compound	space group	theory	remark	result
SrRu2	Fd-3m	r2SCAN meta-GGA	-	largest atomic magnetic moment 1.15 Bohr magnetons; μ_0M_s 0.45 T; magnitude of the spin polarisation P at the Fermi energy 13 %; energy advantage of parallel spin alignment over the best alternative arrangement 60.6 meV per magnetic atom
orthorhombic BiBr₃ (bismuth bromide)	Cmcm, No. 63	r²SCAN+D4	-	net magnetization 0.00 μ_B/atom
tetragonal RbSn₂Br₅	I4/mcm, No. 140	r²SCAN+rVV10	without LO-TO splitting	maximum zone-center phonon frequency (no LO-TO splitting) 180 cm^-1
ZnNH	P213	HSE06 hybrid DFT	-	calculated Eg (direct) 3.38 eV
trigonal RbInP₂S₆	P312, No. 149	HSE06 hybrid DFT	-	E_hull (compound itself excluded from the hull) -24 meV/atom
orthorhombic Ga₄As₂Se₃	Imm2, No. 44	HSE06 hybrid DFT	-	ΔHf -0.58 eV per atom
orthorhombic Ga₄Al₆Sn	Immm, No. 71	r2SCAN meta-GGA	-	ΔHf 0.07 eV per atom
cubic MgRh₂Si	Fm3̄m, No. 225	DFT (PBEsol)	-	ΔHf -0.78 eV per atom